First-principles data

MnTa, (110)-cut slab, ~13 Å thick, outermost Mn replaced by Fe by HSE12 → electronic density of states near the Fermi level (within about 0.2 eV) 0.322 states/eV per atom